formula & symmetry & system & functional & electronic density of states near the Fermi level (within about 0.2 eV) [states/eV per atom] & energy relative to the unstrained structure [meV per atom] & mean in-plane stress σ$_{∥}$ (positive = tensile) [GPa] \\
\hline
Ag$_{3}$Cu$_{3}$Bi$_{2}$ & Pmm2 & (001) biaxial strain, ε = -1.5% & PBE & 0.401 & 1.982 & -1.200 \\